DFT results

At the PBEsol level, an interstitial Cu atom (Cuᵢ) in cubic aluminum antimonide [F4̄3m] (defect charge of +1) (remark: its small supercell probably lowers the symmetry; rough, as an atom is too loosely held to be harmonic) shows an on-site IFC of Cu (softest axis) of 0.8 eV/Å², an intermediate principal value of the onsite force-constant tensor Φii of the copper atom of 4.7 eV/Å² and an on-site force constant of Cu along the stiffest direction of 4.9 eV/Å².